[DFT-HSE06] BaSrHf2O6 [R3m] (remark: doubtful): hole effective mass (harmonic mean over directions) = 1.206 m_0
[r2SCAN+rVV10] SO₂Cl₂ [Fdd2, #43], at 4 GPa (remark: doubtful): hole effective mass (harmonic mean over directions) = 3.684 m_0
[DFT-PBEsol] InSc₃N₄ [R3m, #160], +3.6% biaxial strain in the (0001) plane (remark: doubtful): hole effective mass (harmonic mean over directions) = 0.673 m_0
[r2SCAN+SOC] tetragonal PbTiO₃ [P4mm, #99], +0.75% shear strain between [110] and [001]: hole effective mass (harmonic mean over directions) = 0.542 m_0, E(ε) − E(0) = 0.116 meV atom⁻¹, shear stress τ = 0.370 GPa
[DFT-PBEsol] Sc2AlGaN4 [Pm], at 10 GPa: hole effective mass (harmonic mean over directions) = 0.421 m_0
[BLYP] Ba3As2S8 [P-3m1], -1.5% biaxial strain in the (0001) plane: hole effective mass (harmonic mean over directions) = 0.694 m_0
[TASK] Sr3AsClBr2 [P4/mmm], +1% biaxial strain in the (001) plane: hole effective mass (harmonic mean over directions) = 0.528 m_0
[r2SCAN+D3(BJ)] alpha-Bi₂SeO₅: hole effective mass (harmonic mean over directions) = 2.019 m_0
[r2SCAN+rVV10] Ge₃H₁₂AlN [R3m, #160] (remark: doubtful): hole effective mass (harmonic mean over directions) = 1.807 m_0
[DFT-r2SCAN] NaCuCdS₂ [P3m1, #156] (remark: doubtful): hole effective mass (harmonic mean over directions) = 0.334 m_0
[GFN1-xTB (tight binding)] Si [C2/m, #12], +3.6% biaxial strain in the (010) plane, other dimensions held: hole effective mass (harmonic mean over directions) = 0.385 m_0, E(ε) − E(0) = 27.38 meV atom⁻¹, mean in-plane stress σ_∥ (positive = tensile) = 4.779 GPa; vs expt.: unstrained Si (Fd-3m): hole mass 0.55 m_e (density-of-states)
[HSE12s] Mo₂S₂SeTe, atomically thin sheet, +1.6% biaxial strain in its plane (remark: doubtful): hole effective mass (harmonic mean over directions) = 0.501 m_0
[DFT (LDA)] CsRbK₄I₆ [C2/m, #12]: hole effective mass (harmonic mean over directions) = 0.844 m_0
[rVV10] Si₂H₇NS [Cc, #9], +0.75% biaxial strain in the (001) plane (remark: doubtful): hole effective mass (harmonic mean over directions) = 1.911 m_0
[DFT-PBEsol] AgAlS₂ [P3m1, #156], +3% shear strain between [1-100] and [0001]: hole effective mass (harmonic mean over directions) = 0.684 m_0, E(ε) − E(0) = 1.220 meV atom⁻¹, shear stress τ = 0.727 GPa
[optB88-vdW] PbZrO₃ [Amm2, #38], +4.5% shear strain between [100] and [010]: hole effective mass (harmonic mean over directions) = 0.611 m_0, E(ε) − E(0) = 6.401 meV atom⁻¹, shear stress τ = 3.088 GPa
[MS-B86bl] Cs4Mg2Cd2Sb3As [Fmm2], at 1 GPa: hole effective mass (harmonic mean over directions) = 0.405 m_0
[DFT-r2SCAN] SrCaMgPAs [Cmc2₁, #36], +2.4% biaxial strain in the (100) plane: hole effective mass (harmonic mean over directions) = 0.482 m_0, E(ε) − E(0) = 7.800 meV atom⁻¹, mean in-plane stress σ_∥ (positive = tensile) = 2.022 GPa
[rVV10] C₁₂H₁₆CdN₂Se₈ [C2/m, #12]: hole effective mass (harmonic mean over directions) = 0.989 m_0
[rVV10] SiF₄ [C2/c, #15] (remark: doubtful): hole effective mass (harmonic mean over directions) = 7.029 m_0
[DFT-r2SCAN] Ga5P2As2Sb [C2]: hole effective mass (harmonic mean over directions) = 0.173 m_0, isotropic shear modulus μ (Hill approximation) = 48.17 GPa, E_VRH = 118.5 GPa, Poisson's ratio (Voigt–Reuss–Hill average) = 0.230, Vickers hardness (empirical model) = 7.274 GPa
[DFT-PBEsol] CdHgSi2P4 [I-4], on the lattice of MgHgSi2P4: hole effective mass (harmonic mean over directions) = 0.243 m_0
[DFT-HSE06] CsRbNaAs [P6₃mc, #186], at 1 GPa (remark: doubtful: two programs disagree under PBEsol): hole effective mass (harmonic mean over directions) = 1.028 m_0
[DFT-PBEsol] Rb₂MoOCl₅ [I4mm, #107]: hole effective mass (harmonic mean over directions) = 2.145 m_0, largest local magnetic moment (spin contribution) = 0.807 μ_B
[DFT-r2SCAN] 2H-AgAlO₂, +4.5% shear strain between [0001] and [11-20] (remark: doubtful: two programs disagree under PBEsol): hole effective mass (harmonic mean over directions) = 6.545 m_0
[DFT-r2SCAN] FrCsNaSb [P-3m1] (remark: doubtful): hole effective mass (harmonic mean over directions) = 2.522 m_0
[DFT-PBEsol] Sr4Cu4TeSSe4 [P-1]: hole effective mass (harmonic mean over directions) = 0.329 m_0
[DFT-PBEsol] Ti₂Au₂AlTl [P4̄m2, #115]: hole effective mass (harmonic mean over directions) = 0.928 m_0, isotropic shear modulus μ (Hill approximation) = 46.81 GPa, E_VRH = 124.5 GPa, c11 = 194.2 GPa, c12 = 73.60 GPa
[DFT (LDA)] ScAlCl₆, atomically thin sheet, +3% biaxial strain in its plane (remark: doubtful): hole effective mass (harmonic mean over directions) = 2.367 m_0
[DFT-PBEsol] LiAgSn2Te2F2 [P-4m2]: hole effective mass (harmonic mean over directions) = 0.576 m_0
[PBEsol+D3(BJ)] HgN₆ [P2₁/c, #14], +1.5% biaxial strain in the (100) plane: hole effective mass (harmonic mean over directions) = 2.437 m_0
[DFT (LDA)] Zr₃Br₂Cl₄ [P3m1, #156]: hole effective mass (harmonic mean over directions) = 0.633 m_0